First-principles data

Crystal	Symmetry	Method	Remark	Magnetic moment [Bohr magnetons per atom]
orthorhombic Sc₁₂Ni₅In	Immm	r2SCAN meta-GGA	-	0.00
monoclinic BaSeO₂(SO₄)	P2₁	r2SCAN meta-GGA	-	0.00
ZrSn2O4	P21/c	r²SCAN+rVV10	-	0.00
Cu3VO3	P63/mmc	r²SCAN+U	the magnetic order is undecided	0.30